Simulation summary

* Cs2Rb2AgAuP2 [C2, #5]: BLYP formation energy -0.53 eV atom⁻¹
* Cu2CdGeSSe3 [Cm, #8]: AM05 (remark: doubtful: it includes the strain energy of another functional's geometry) formation energy -0.26 eV atom⁻¹
* Y3Ir2Pd [Cmmm, #65]: PET-OMat-S (machine-learned potential) formation energy -0.86 eV atom⁻¹
* SrNiCu2Ga4 [R-3m, #166]: HSE06 (remark: doubtful: it includes the strain energy of another functional's geometry) formation energy -0.31 eV atom⁻¹
* CsRbBi2O5 [P1, #1]: PBEsol formation energy -1.29 eV atom⁻¹
* Ti3Ru [Fm-3m]: BEEF-vdW formation energy -0.29 eV atom⁻¹
* Mg2SnO4 [Cmc21, #36]: TPSS (remark: doubtful: it includes the strain energy of another functional's geometry) formation energy -2.32 eV atom⁻¹
* InAl5As6 [Pm, #6]: r2SCAN formation energy -0.58 eV atom⁻¹
* Ga2AlP2Sb [Cm]: r2SCAN formation energy -0.43 eV atom⁻¹
* Mn2Au3Al [P4mm]: MACE-MPA-0 (machine-learned potential) formation energy -0.15 eV atom⁻¹
* ZnCu4NiSe8 [R3m, #160]: PBEsol formation energy -0.11 eV atom⁻¹
* RhAg5Au3 [Imm2]: vdW-DF3-opt1 (remark: doubtful: it includes the strain energy of another functional's geometry) formation energy 0.03 eV atom⁻¹
* Bi2SSeTe [Pm, #6]: r2SCAN+D3(BJ) formation energy -0.40 eV atom⁻¹
* LaIrSbO [P4/nmm, #129]: TM (remark: doubtful: it includes the strain energy of another functional's geometry) formation energy -1.81 eV atom⁻¹
* Y8RuIrSe6 [Immm, #71]: vdW-DF (remark: doubtful: it includes the strain energy of another functional's geometry) formation energy -1.55 eV atom⁻¹
* V6WO12 [R-3, #148]: r2SCAN+rVV10 (remark: doubtful: it includes the strain energy of another functional's geometry) formation energy -2.59 eV atom⁻¹